compound, space group, system, functional, remark, work function [eV]
AlCu2Co, "R3m, rhombohedral", "(11-20)-oriented surface, film thickness 5.2 Å", DFT-HSE06, doubtful, 4.25
Co5Ni, P-62m, "(10-10) surface, 11.1 Å film", r²SCAN+rVV10, -, 4.48
Nb2Ru6B, Fm-3m, "(111) surface, 18.2 Å film", HSE12, -, 4.59
GaPt2Si, "P21/m, monoclinic", "(0 0 1)-oriented surface, film thickness 12.5 Å", DFT-HSE06, -, 3.98
Ti6C3O2, "C2/m, monoclinic", "(1 1 0)-oriented surface, film thickness 4.3 Å", AM05, -, 2.53
NiMn3, "P63/mmc, hexagonal", "(0001)-oriented surface, film thickness 7.8 Å", DFT (LDA), -, 5.58
Pd3Pt4, "Immm, orthorhombic", "(1 0 0)-oriented surface, film thickness 4.1 Å", DFT-HSE06, -, 4.84
NiSe, -, "(110) film, about 9 Å thick, with S for the outermost Se", BLYP, -, 4.49
GaNiPdBa, "R3m, rhombohedral", "(11-20)-oriented surface, film thickness 4.3 Å", DFT-HSE06, -, 3.39
Sc3Ta2NbC6, C2/m, "(010) surface, 14.3 Å film", DFT-HSE06, -, 3.85
Co6GaAl5, Cmmm, "(010) surface, 18.0 Å film", r²SCAN+rVV10, -, 5.00
V3Ru2Fe2, -, "(0001) film, about 12 Å thick (on the ordered crystal's own axes)", GAM, doubtful, 4.09
SnPtGe, F-43m, "(110) surface, 11.0 Å film", WC, -, 4.61
AlGa2Fe6, "C2/m, monoclinic", "(1 0 0)-oriented surface, film thickness 7.9 Å", DFT-HSE06, "doubtful: the cells may differ in a second way, such as a distortion that only some of them made, so their differences needn't come from the stated change", 3.57
TaWSi4, P4/mmm, "(110) surface, 11.4 Å film", DFT-r2SCAN, -, 4.18
Al4CuCoRu2, -, "film, in (110) orientation,, ca. 8 Å thick", DFT-HSE06, doubtful, 4.79
TiRuRhZn, -, "(110) film, about 9 Å thick, with Ag for the outermost Rh", HISS+SOC, -, 4.71
BiSc2Se, "R3m, rhombohedral", "(11-20)-oriented surface, film thickness 3.9 Å", DFT-r2SCAN, -, 4.01
PdLaGe2Si, -, "film, in (100) orientation,, roughly 11 angstroms thick, using the ordered phase's crystallographic axes, outermost lanthanum atoms replaced by praseodymium", DFT-PBEsol, -, 4.06
Zn6AgAu8, -, "film, in (0001) orientation,, film thickness ~11 Å, plane indexed on the ordered lattice", HISS, "doubtful: the k-mesh, or the interpolation on it, may be too coarse", 4.68
NiCoMnSe3, "P21/m, monoclinic", "freestanding sheet, layer count 2", r²SCAN+rVV10, doubtful, 5.19
UAsS, "P4/nmm, tetragonal", "(0 0 1)-oriented surface, film thickness 7.9 Å", HISS, doubtful, 4.31
AlNbZrC, "P-6m2, hexagonal", "(11-20)-oriented surface, film thickness 6.3 Å", DFT-HSE06, -, 3.03
CuV4Te8, "F-43m, cubic", "(0 0 1)-oriented surface, film thickness 16.1 Å", DFT-PBEsol, -, 4.90